Computed values

r²SCAN+rVV10 gives the cubic LaS(100)/cubic ScS(100) interface a work of separation of 0.751 J/m^2, a shortest interfacial contact distance of 2.82 Å and a contact potential Vc of -0.621 eV.
r²SCAN+rVV10 predicts that the hexagonal Ni3N(0001)/orthorhombic CoB(110) interface has a work of separation of 4.49 J/m^2, a shortest interfacial contact distance of 1.89 Å and a contact potential Vc of -0.0867 eV.
r²SCAN+rVV10 gives the cubic MgPd(111)/rhombohedral Sb(0001) interface a work of separation of 1.76 J/m^2, a shortest interfacial contact distance of 2.74 Å and a contact potential Vc of 0.188 eV.
r²SCAN+rVV10 gives P-3m1 MgAl2C2(0001) on Pm-3m BaSnO3(100) a work of separation of 2.30 J/m^2, a shortest interfacial contact distance of 1.85 Å and an interface dipole Δ of 0.261 eV.
r²SCAN+rVV10 gives Pnnm NiSb2(010) on R-3m Th3N4(01-15) (remark: this method failed a lab check: work of separation) a work of separation of 1.07 J/m^2.
r²SCAN+rVV10 gives the cubic ZrC(100)/cubic CoGa(110) interface a work of separation of 2.24 J/m^2, a shortest interfacial contact distance of 1.97 Å and a contact potential Vc of -0.839 eV.
r²SCAN+rVV10 gives the bcc Na(100)/hexagonal WC(11-20) interface, lattice match 4 a work of separation of 1.60 J/m^2, a shortest interfacial contact distance of 2.40 Å and a contact potential Vc of -2.14 eV.
r²SCAN+rVV10 predicts that a two-layer Pd2SbTe2 slab (remark: this method failed a lab check: work of separation) has a work of separation of 0.594 J/m^2.
r²SCAN+rVV10 predicts that P6/mmm YSi2(11-20) on P4/mmm MnGa(110) has a work of separation of 1.89 J/m^2, a shortest interfacial contact distance of 2.41 Å and a contact potential Vc of -0.624 eV.
r²SCAN+rVV10 predicts that P4/mcc TaTe4(100) on P-3m1 PtTe2(0001) has a work of separation of 0.372 J/m^2, a shortest interfacial contact distance of 3.38 Å and a contact potential Vc of 0.106 eV.
r²SCAN+rVV10 predicts that P63/mcm Ta5N6(10-10) on I41/a CaWO4(001) (remark: this method failed a lab check: work of separation) has a work of separation of 2.24 J/m^2.
r²SCAN+rVV10 predicts that P6/mmm ScB2(10-11) on Fm-3m LaMg3(111) has a work of separation of 2.45 J/m^2, a shortest interfacial contact distance of 2.35 Å and a contact potential Vc of 0.0854 eV.
r²SCAN+rVV10 predicts that the tetragonal CuAlS2(101)/tetragonal BaSrTi2O6(100) [perovskite (110)] interface has a work of separation of 1.46 J/m^2, a shortest interfacial contact distance of 1.76 Å and an interface dipole Δ of 1.76 eV.
r²SCAN+rVV10 gives Cmc21 MoP2(010) on I4/mcm Cr5B3(112) a work of separation of 3.65 J/m^2, a shortest interfacial contact distance of 1.94 Å and a contact potential Vc of -0.119 eV.
r²SCAN+rVV10 gives the rock-salt NdTe(100)/hexagonal MoSe2(0001) interface (remark: this method failed a lab check: work of separation) a work of separation of 0.487 J/m^2.
r²SCAN+rVV10 gives the fcc Pd(111)/hexagonal Ti(10-10) interface a work of separation of 5.52 J/m^2, a shortest interfacial contact distance of 2.46 Å and a contact potential Vc of 1.30 eV.